loss of one H atom from adsorbed CH3CH2I to the Rh(111) surface, leaving CH2CH2I* and H*, at a chlorine precoverage of 6.0 atoms per nm², lateral cell area: 1.01 nm² / optB88-vdW//rev-vdW-DF2 (remark: the same calculation in rev-vdW-DF2 missed its lab check on clean surfaces' barriers) / intrinsic activation energy of the surface step, from the adsorbed reactant 1.25 eV / activation barrier for the back reaction starting from separately adsorbed products 0.55 eV / transition-state energy relative to that on the clean surface, both referenced to the gas phase 1.25 eV